Computed values

When TiSi2-type TiGe2 (+1% biaxial strain in the (001) plane) is calculated with HSE, the wavenumber of the lowest-lying optical phonon at the Brillouin zone centre (negative if imaginary) is 91.20 cm^-1.
We ran PBEsol+SOC on CsRbThPbS4 (P2/m) (remark: doubtful: it includes the strain energy of another functional's geometry) and found that its enthalpy of formation is -1.38 eV/atom.